compound  case  theory  remark  IR intensity per cell summed over both in-plane directions [km/mol]
(0001) surface of α-quartz SiO₂ bearing 9.7 geminal silanols per nm²  band of the antisymmetric C-H stretch of CH3 bonded to Si (6 modes per cell) at the reacting site after the step O-H* + SiMe3(NMe2) → O-SiMe3* + HNMe2, in-plane cell area of 1.4 nm²  PBEsol  not checked against measurements; the product may have lower forms; rough, from few k-points  14